{"formula": "Mg5InGa6", "sg": "Immm", "xc": "DFT (r2SCAN)", "abs. cross section per particle volume (small sphere in water, 400–700 nm) [μm²/μm³]": 6.2, "abs. cross section per particle volume (small sphere in water, 700–1350 nm) [μm²/μm³]": 1.8}
{"formula": "ZrZn", "sg": "Pm-3m", "xc": "DFT (r2SCAN)", "abs. cross section per particle volume (small sphere in water, 400–700 nm) [μm²/μm³]": 12, "abs. cross section per particle volume (small sphere in water, 700–1350 nm) [μm²/μm³]": 4.6}